Simulation summary

formula	symmetry	method	result
ruthenium rhodium phosphide (RuRhP)	#62	r2SCAN	4d orbital population per Ru atom (occupied states) 7.2; mean energy of the filled ruthenium 4d states measured from the Fermi level -3.16 eV; 4d orbital population per Rh atom (occupied states) 8.2; mean energy of the filled rhodium 4d states measured from the Fermi level -2.60 eV; 3p orbital population per P atom (occupied states) 3.3; mean energy of the filled phosphorus 3p states measured from the Fermi level -5.66 eV
kirchhoffite (CsSi₂BO₆)	-	r2SCAN	5p orbital population per Cs atom (occupied states) 5.9; VBM-referenced center of mass of the occupied Cs 5p partial DOS -5.91 eV; 3p orbital population per Si atom (occupied states) 1.0; VBM-referenced center of mass of the occupied Si 3p partial DOS -4.97 eV; 2p orbital population per B atom (occupied states) 1.1; VBM-referenced center of mass of the occupied B 2p partial DOS -5.61 eV
lead indium neptunium bromide (PbInNpBr₆)	#163	r2SCAN+U	6s orbital population per Pb atom (occupied states) 2.0; VBM-referenced center of mass of the occupied Pb 6s partial DOS -7.26 eV; 6p orbital population per Pb atom (occupied states) 1.3; 5s orbital population per In atom (occupied states) 2.0; VBM-referenced center of mass of the occupied In 5s partial DOS -2.57 eV; 5p orbital population per In atom (occupied states) 0.7
Pb₂Te₂O₇	#8	r2SCAN	5p orbital population per Te atom (occupied states) 1.6; VBM-referenced center of mass of the occupied Te 5p partial DOS -4.58 eV; 2p orbital population per O atom (occupied states) 5.0; VBM-referenced center of mass of the occupied O 2p partial DOS -2.56 eV
strontium tantalum oxide (Sr₅Ta₄O₁₅)	#165	r2SCAN	5d orbital population per Ta atom (occupied states) 2.4; VBM-referenced center of mass of the occupied Ta 5d partial DOS -3.24 eV; 2p orbital population per O atom (occupied states) 5.0; VBM-referenced center of mass of the occupied O 2p partial DOS -1.84 eV
3R-Ni₁₉Pr₅	-	r2SCAN	5d orbital population per Pr atom (occupied states) 2.6; mean energy of the filled praseodymium 5d states measured from the Fermi level -2.76 eV; 3d orbital population per Ni atom (occupied states) 8.8; mean energy of the filled nickel 3d states measured from the Fermi level -1.89 eV
Cu₂FeAl intermetallic	#123	r2SCAN	3d orbital population per Cu atom (occupied states) 9.7; mean energy of the filled copper 3d states measured from the Fermi level -3.52 eV; 3d orbital population per Fe atom (occupied states) 6.9; mean energy of the filled iron 3d states measured from the Fermi level -2.54 eV; 3p orbital population per Al atom (occupied states) 2.6; mean energy of the filled aluminum 3p states measured from the Fermi level -4.08 eV
CuH₃IO₆·H₂O	#19	r2SCAN+rVV10	2p orbital population per O atom (occupied states) 4.9; VBM-referenced center of mass of the occupied O 2p partial DOS -4.00 eV